Computed values

binary-encounter-Bethe (BEB) theory on Hartree-Fock orbitals with an ωB97M-V threshold run on gaseous SnHBr3, name: tribromohydridotin (remark: not checked against measurements) finished: electron-impact ionization rate coefficient (Maxwellian electrons, kT = 2 eV) = 3.5e-16 m³/s, electron-impact ionization rate coefficient (Maxwellian electrons, kT = 3 eV) = 3.4e-15 m³/s, electron-impact ionization rate coefficient (Maxwellian electrons, kT = 5 eV) = 2.3e-14 m³/s, electron-impact ionization rate coefficient (Maxwellian electrons, kT = 10 eV) = 1.2e-13 m³/s
spin-polarized r2SCAN+rVV10 on geometries relaxed without spin run on a shorted capacitor of polar (Pca21) HfO2 (001) between O-ended IrO2(100) electrodes, 8 cation planes thick, rutile IrO2 strained to fit the film, abrupt single-domain model, polarization counted from cubic fluorite (remark: the same calculation in r2SCAN+rVV10 missed its lab check; the electrode is strained by up to 5.1%; includes any change in the interface's bonding) finished: change in the electron barrier on polarization switching (pointing away from the electrode minus toward it) = 1.92 eV
RPBE on r2SCAN+rVV10 geometries run on ferroelectric o-phase (Pca21) Hf0.5Zr0.5O2 (111) layer between two grounded Ru (0001) contacts, 6 cation planes thick, ordered alloy, hcp Ru strained to fit the film, abrupt single-domain model, polarization counted from cubic fluorite, with Si in place of all the outermost cations at its top interface (remark: not checked against measurements) finished: difference between the polarities in the two interfaces' mean electron barrier (polarized up minus down) = 0.25 eV, energy difference between the polarities (polarized up minus down) = -0.11 J/m²
B2GP-PLYP-D3(BJ)//ωB97X-D3(BJ) run on gas-phase dissociative electron attachment e⁻ + Ru(acac)(CO)2 → Ru(acac)(CO)⁻ + CO, acac: acetylacetonato (remark: not checked against measurements; a ground state's spin is unsure) finished: thermochemical threshold energy at 0 K = 1.09 eV
binary-encounter-Bethe (BEB) theory on Hartree-Fock orbitals with an ωB97M-V threshold run on gaseous Y(iPr-fmd), name: (N,N'-diisopropylformamidinato)yttrium (remark: not checked against measurements; Hartree-Fock's electronic state may differ from DFT's) finished: total electron-impact ionization cross section at 8 eV = 3.64 Å², total electron-impact ionization cross section at 10 eV = 5.41 Å², total electron-impact ionization cross section at 12 eV = 6.79 Å², total electron-impact ionization cross section at 15 eV = 9.01 Å², total electron-impact ionization cross section at 20 eV = 14.0 Å², total electron-impact ionization cross section at 30 eV = 21.0 Å²
r2SCAN+rVV10 run on rhombohedrally stacked 8-layer MoS2 with the layer sequence AbA BcB CaC AbA BcB CaC AbA BcB, atomic planes listed from the bottom, A/B/C for anions and a/b/c for cations (remark: not checked against measurements) finished: mean electrostatic potential at layer 2's atoms minus layer 1's (from the bottom) = -47.3 mV, electron transfer upward from layer 1 to layer 2 = 1.74 ×10¹² cm⁻², mean electrostatic potential at layer 3's atoms minus layer 2's (from the bottom) = -56.6 mV, electron transfer upward from layer 2 to layer 3 = 1.79 ×10¹² cm⁻², mean electrostatic potential at layer 4's atoms minus layer 3's (from the bottom) = -57.2 mV, electron transfer upward from layer 3 to layer 4 = 1.80 ×10¹² cm⁻²
CCSD(T)//ωB97X-D3(BJ) run on electron-impact fragmentation of AsClBr gas into the cation AsCl⁺ and the atomic anion Br⁻ (remark: not checked against measurements) finished: thermochemical threshold energy at 0 K = 8.20 eV
LAK ΔSCF on r2SCAN geometries run on amorphous-phase InGaZnO4, O atom (neighbours Zn at 1.97 Å (which has 4 O), Zn at 2.04 Å (3 O), Zn at 2.07 Å (4 O), In at 2.13 Å (5 O); 2.78 Å from the defect) at an O vacancy (charge 0; the missing O was bonded to 1 Ga and 2 Zn; nearest metals Zn at 1.6 Å, Ga at 1.7 Å, Zn at 1.8 Å, Zn at 2.7 Å and Zn at 3.3 Å) (remark: not checked against measurements; a learned potential made the glass) finished: core-level O 1s binding-energy shift (relative to its element's mean in the defect-free film) = 0.38 eV
rev-vdW-DF2 run on clean Si(111)-2×2 with adatoms, band of the antisymmetric Ge-H stretch of GeH3 bonded to Si (2 modes per cell) at the reacting site after the step GeH4(g) → GeH3* + H* (at an adatom and the nearest rest atom (bare Si and bare Si)), in-plane cell area of 1.5 nm² (remark: not checked against measurements; the product may have lower forms) finished: infrared intensity (per cell, field normal to the surface) = 0.7 km/mol
ωB97M-V/C-PCM//B3LYP-D4 run on the aqueous cleavage of the Si-O bond of SiF3-OSiH3 (a cluster model of SiO2) by two HF, 3 further explicit waters, etchant at 1 mol/L, its parts already together, associative path (remark: this method missed its lab check) finished: Gibbs energy of the reactant complex relative to the separated reactants (25 °C) = 31.2 kJ/mol, Gibbs energy of the first transition state relative to the separated reactants (Si-F forms and H transfer, 25 °C) = 37.1 kJ/mol, Gibbs energy of the first intermediate relative to the separated reactants (adduct, 25 °C) = 27.1 kJ/mol, Gibbs energy of the second transition state relative to the separated reactants (Si-F forms and 2 H transfers, 25 °C) = 51.3 kJ/mol, Gibbs energy of the second intermediate relative to the separated reactants (adduct, 25 °C) = 10.6 kJ/mol, Gibbs energy of the third transition state relative to the separated reactants (Si-O breaks and H transfer, 25 °C) = 28.6 kJ/mol
HSE run on hydrogen-occupied oxygen vacancy (one H) in a-In-Ga-Zn-O, metal atomic ratio In:Ga:Zn = 4:1:1, average of 3 sites, each surrounded by 3 In + 1 Ga (remark: a learned potential made the glass; not checked against measurements; in r2SCAN it would probably ionise first at some sites) finished: lowest single-hop barrier (charge +1, H moves among the metals) = 1.47 eV
detailed balance with unit sticking on r2SCAN+rVV10//rev-vdW-DF2 run on CH3NH2 adsorbed on Ru(0001) (remark: the same calculation in rev-vdW-DF2 missed its lab check on binding energies) finished: log10 of the desorption rate constant in s⁻¹ (200 °C) = 1.3, log10 of the desorption rate constant in s⁻¹ (300 °C) = 3.9, log10 of the desorption rate constant in s⁻¹ (400 °C) = 5.7
LAK on r2SCAN geometries run on amorphous In-Ga-Zn oxide (In:Ga:Zn = 4:2:3), Ga atom (neighbours O at 1.84, 1.87, 1.93 and 2.15 Å; H at 1.73 Å; nearest metal Ga at 3.10 Å; 1.73 Å from the defect) at an O vacancy holding one H (charge +1; as H on metal; the missing O was bonded to 2 In and 1 Ga; nearest metals Ga at 1.7 Å, In at 2.2 Å, In at 2.3 Å, Zn at 2.7 Å and Zn at 3.5 Å) (remark: such values missed their lab check; a learned potential made the glass) finished: quadrupole coupling C_Q of ⁷¹Ga = -23.3 MHz, field-gradient asymmetry η = 0.77
r²SCAN run on S at the coincidence interface of Ir(111) with Al-terminated α-Al2O3(0001), substituting for Ir 2.7 Å from the interface plane, one solute atom per 0.77 nm², matched at 3:1 surface cells, rotated by 30°, Al2O3 strained by -1.1% and -1.1% (remark: not checked against measurements; an idealized interface, with no sites tried inside the Al2O3; the cell's two interfaces act on each other across the thin layer) finished: segregation energy from a substitutional site in bulk Ir (negative if bound) = -0.41 eV
ωB97X-D3(BJ) run on gas-phase reaction GeCl4 + HI → GeCl3I + HCl finished: Ge-I distance (new bond in the first product) = 2.45 Å, Ge-I Mayer bond order (new bond in the first product) = 1.11, Hirshfeld charge on the Ge in the first product = 0.36 e, H-Cl distance (new bond in the second product) = 1.28 Å, H-Cl Mayer bond order (new bond in the second product) = 0.99
scalar-relativistic r2SCAN run on isolated system of one neutral helium atom and one neutral indium atom, lowest-lying state found, unrestricted orbitals finished: net number of unpaired spins (1.3 Å apart) = 1, net number of unpaired spins (1.4 Å apart) = 1, net number of unpaired spins (1.5 Å apart) = 1, net number of unpaired spins (1.6 Å apart) = 1, net number of unpaired spins (1.8 Å apart) = 1, net number of unpaired spins (2 Å apart) = 1
r2SCAN+rVV10 run on hydrogenated amorphous carbon (a-C:H) with 36% H (modelled as C96H54), one Ar atom, at one cell's bottleneck, centred 1.46 Å from the nearest atom of the undisturbed glass, closest contact Ar to H 1.93 Å, at the transition state (remark: the glass is a bond-switching model) finished: Bader charge of Ar = -0.02 e, largest displacement of an atom of the glass = 0.85 Å, strain energy of the glass = 0.85 eV
LAK on r2SCAN geometries run on amorphous Ga-Zn-O with Ga:Zn = 1:2, O atom (bonded to 1 Ga and 2 Zn at 1.79 to 1.93 Å), defect-free, melt-quenched sample 2 (remark: such values missed their lab check; a learned potential made the glass) finished: quadrupole coupling C_Q of ¹⁷O = 4.38 MHz
r²SCAN run on wurtzite GaN, vacancy-Fe pair (V_{Ga}–Fe_{Ga}), most stable configuration on the diffusion path (remark: a rival form or path lies close; the supercell may bias an open shell's anisotropy; not checked against measurements) finished: lowest principal value of the elastic dipole (positive if it expands the crystal) (charge -3, Fermi level at the valence band top) = 4.0 eV, middle principal value of the elastic dipole (positive if it expands the crystal) (charge -3, Fermi level at the valence band top) = 4.7 eV, highest principal value of the elastic dipole (positive if it expands the crystal) (charge -3, Fermi level at the valence band top) = 9.7 eV
r2SCAN+rVV10 run on parallel-plate capacitor of wurtzite-type Al0.67Sc0.33N(0001) with both V(001) plates grounded, 8 cation planes thick, ordered alloy with zigzag chains of the rarer cation, bcc V strained to fit the film, single domain, at the interface that the polarization points away from (remark: not checked against measurements; the electrode is strained by up to 5.4%; an interface reacted) finished: areal density of contacts from the film's N to the electrode's V = 26.5 per nm², shortest length of contacts from the film's N to the electrode's V = 1.91 Å, mean length of contacts from the film's N to the electrode's V = 2.05 Å, areal density of contacts from the film's Al to the electrode's V = 20.5 per nm², shortest length of contacts from the film's Al to the electrode's V = 2.62 Å, mean length of contacts from the film's Al to the electrode's V = 2.94 Å
r2SCAN+rVV10 run on borophosphosilicate glass (Si28B6P4O75, B:P:Si = 3:2:14), one NH3 molecule, deepest energy well in a single cell, centered 2.2 Å from the closest atom of the undisturbed matrix, with a closest contact of 1.69 Å between N and B (remark: not checked against measurements; the glass is a bond-switching model; a structure isn't fully relaxed) finished: solution energy (from the free gas, negative if bound) = -0.98 eV, zero-point correction to the solution energy = 0.18 eV
HSE run on β-Si3N4, Zn on the Si site (Zn_{Si}), charge 0, spin 1, about Cs symmetry, nucleus: N with 3 Si at 1.73 to 1.76 Å, 2.84 Å from the atom with the most spin, mean of 2 alike finished: principal ¹⁴N hyperfine value (smallest in size) = 0.39 MHz, principal ¹⁴N hyperfine value (middle in size) = 0.44 MHz, principal ¹⁴N hyperfine value (largest in size) = 6.94 MHz, core-polarization part of the isotropic ¹⁴N hyperfine coupling = -2.08 MHz
ωB97M-V//ωB97X-D3(BJ) run on gas-phase dissociative electron attachment e⁻ + Ti(NEtMe)3 → Ti(NEtMe)2 + NEtMe⁻ (remark: not checked against measurements) finished: thermochemical threshold energy at 0 K = 2.95 eV
r²SCAN run on amorphous In-Ga-Zn-O (In:Ga:Zn = 3:1:1), O atom (bonded to 4 In; 3.51 Å from the defect) at interstitial H (charge -1; as a hydroxyl; nearest metals In at 2.5 Å, Zn at 2.7 Å, In at 2.7 Å, In at 2.8 Å and In at 3.1 Å) (remark: not checked against measurements; a learned potential made the glass; it may ionize in a larger cell; metals trap two of the electrons, and in HSE06 such forms are almost never as stable as charge +1; includes a lasting rearrangement of the glass; without the cell's charged background, about 0.2 eV higher per unit of positive charge; with the core hole its sign may differ) finished: initial-state O 1s binding-energy shift (relative to its element's mean in the defect-free film) = 0.31 eV, initial-state O 1s binding-energy shift (relative to the same atom without the defect) = -0.19 eV